DFT results

B on the Si site at the (101) twin boundary in MnP-type NiSi, 0.99 solute atoms per nm² by RPBE (remark: not checked against measurements; a lower structure may exist) → E_seg (best site, relative to the matching site in bulk NiSi, negative if bound) -0.17 eV